Computed values

the orthorhombic CaH4Pt(1 0 0) surface in #71 (5.8 Å film) was studied in HSE06, where its CBM depth below vacuum equals 3.2 eV. Within HSE12, the triclinic PS4Sr(0 1 0) surface in #2 (12.7 Å film) is found to have a CBM depth below vacuum of 3.5 eV. Within GAM, the (100) surface of CsTiSeS2 in P-1 (21.5 Å film) is found to have a CBM depth below vacuum of 4.0 eV. The (100) surface of Zn2AlNO2 in Cmc21 (14.2 Å film) was studied in HSE06, where its CBM depth below vacuum equals 3.0 eV. Within r²SCAN, the orthorhombic Cs3O2S2V(1 0 0) surface in #44 (16.3 Å film) is found to have a CBM depth below vacuum of 1.6 eV. Within r²SCAN, the (11-20) surface of In3AlAs2Sb2 in P3m1 (8.8 Å film) is found to have a CBM depth below vacuum of 3.7 eV. Within HSE06, the (100) surface of InAl4Sb5 in I-4 (14.8 Å film) is found to have a CBM depth below vacuum of 4.3 eV. Within HSE06, the orthorhombic AsSbSr3(1 0 0) surface in #59 (7.1 Å film) is found to have a CBM depth below vacuum of 3.5 eV. Within vdW-DF-cx, the (001) surface of NbO2 in P21/c (5.1 Å film) is found to have a CBM depth below vacuum of 4.2 eV. The (010) surface of Si3CSn2 in Cm (3.8 Å film) was studied in r²SCAN+SOC, where its CBM depth below vacuum equals 4.1 eV. the orthorhombic Br3FeTl(0 1 0) surface in #62 (3.8 Å film) was studied in HISS, where its CBM depth below vacuum equals 2.9 eV. A (001) film of PbF3 (about 9 Å thick, with Br for the outermost F) was studied in LDA, where its CBM depth below vacuum equals 5.7 eV. the TlSe-type STl(1 0 1) surface (10.2 Å film) was studied in r²SCAN, where its CBM depth below vacuum equals 3.6 eV. the monoclinic Hg2MgSeTe2(0 1 0) surface in #8 (4.5 Å film) was studied in MS0, where its CBM depth below vacuum equals 3.6 eV. Within PBEsol, the (11-20) surface of Pb5Se2Te3 in R-3m (8.9 Å film) is found to have a CBM depth below vacuum of 3.9 eV. A nanosheet of monoclinic Br6Cd2Sn in #12 (2 layers) was studied in r²SCAN+D3(BJ), where its CBM depth below vacuum equals 3.6 eV.